Formula  Symmetry  System  Method  Remark  Result
Zr2N2O  No. 139  -  HISS  -  theoretical smallest direct gap 3.719 eV
Au5Ag2In3  No. 15  (001) surface plane, 7.7-Å-thick slab  SOGGA  -  work function 4.47 eV
Mn4CuS8  F-43m  (001) surface, 13.8 Å film  HSE06  not the ground state  density of states within about 0.2 eV of the Fermi level 0.189 states/eV per atom; spin polarisation near the Fermi level 100 %; largest spin moment on one atom 3.796 μB
In3BiTe4  Pmmn  -  rMS-RPBEl  -  density of states within about 0.4 eV of the Fermi level 0.462 states/eV per atom
TiTaCu  No. 129  (100) surface plane, 8.0-Å-thick slab  r2SCAN+D3(BJ)  -  work function 3.62 eV
La6BiO12  No. 148  Cl-on-O substitution (Cl_O) (next to 1 Bi), 1 of 24 replaced  r2SCAN  -  density of states within about 0.4 eV of the Fermi level 0.731 states/eV per atom
orthorhombic silicon(IV) sulfide  No. 72  Ru-on-Si substitution (Ru_Si), 1 of 16 replaced  rVV10  -  net spin moment of the cell 2 μB; largest spin moment on one atom 1.032 μB
Zr3TiMoC5  No. 8  neutral C vacancy (V_C) (site 5 of 5), 30 atoms per supercell  r2SCAN+D3(BJ)-ATM  -  density of states within about 0.4 eV of the Fermi level 0.219 states/eV per atom
Cu2CdSiS2Se2  C2  Bi substituting for Cd, 1 in 4  r2SCAN+D3(BJ)-ATM  doubtful: the moment doesn't fit the electron count, so bands are partly filled on this k-mesh  net spin moment of the cell 0.778 μB; largest spin moment on one atom 0.240 μB
NbFe2  No. 227  Cu-on-Fe substitution (Cu_Fe), 1 of 16 replaced  PBEsol  -  density of states within about 0.4 eV of the Fermi level 1.280 states/eV per atom; spin polarisation near the Fermi level -1.35 %; largest spin moment on one atom 1.189 μB
Hf3S3Se2Te  No. 156  As-on-Te substitution (As_Te), 1 of 4 replaced  LDA  -  density of states within about 0.4 eV of the Fermi level 0.172 states/eV per atom
Cd6HgS3Te4  No. 160  neutral S antisite on the Te site (S_Te) (site 3 of 4), 42 atoms per supercell  r2SCAN  -  theoretical gap between filled and empty levels 0.106 eV
Ni3AgAl4  No. 123  (110) surface plane, 8.1-Å-thick slab  HSE06  -  theoretical band gap 0.00 eV
MgIrZn2O6  No. 146  neutral H at an interstitial site (H_i), 40 atoms per supercell  HSE06  doubtful: the run may have ended in a false, metastable or unconverged electronic or spin state  density of states within about 0.4 eV of the Fermi level 0.311 states/eV per atom
Pd5InSe  No. 123  -  HSEsol  -  density of states within about 0.4 eV of the Fermi level 0.321 states/eV per atom
tetragonal scheelite bismuth vanadium tetraoxide  -  Co-on-Bi substitution (Co_Bi), 1 of 4 replaced  r2SCAN+rVV10  -  net spin moment of the cell 4 μB; largest spin moment on one atom 2.923 μB